Simulation summary

1. MgCdHg2Te4(11-20) slab (R3m), film thickness 4.6 Å: HSE06 calculated E_gap 2.5 eV
2. Rb2PdF5 (P4/mmm), O_F center (6-fold site), 1 out of 20: PBEsol substitutional energy 2.0 eV
3. VMoIr6 (P-6m2): r²SCAN+SOC D(E) averaged from about 0.4 eV below to about 0.4 eV above EF 0.535 states/eV per atom
4. Cs2TeO3 (P3), Sb_Te center, 1 out of 6: PET-OMat-S (machine-learned potential) substitutional energy 0.7 eV